Calculated properties

Ca2MoO4 (I4/mmm, tetragonal)
functional: PET-OMat-S (machine-learned potential)
cell volume per atom: 13.8 Å³ per atom

Mn2RuGa (P4/mmm, tetragonal), under an applied pressure of 8 GPa
functional: DFT (r2SCAN)
total magnetic moment per atom: 0.00 μ_B/atom
experimental value: Mn2RuGa (C1b, F-43m): saturation moment per atom 0.1 μB (cubic film)